Simulation summary

## MgZnSe2 (R-3m), -2% biaxial strain in the (0001) plane
r²SCAN results
cell volume per atom: 19 Å3/atom

## Be3ZnS2Se2 (R3m)
GGA-PBEsol results
bulk modulus B: 81 GPa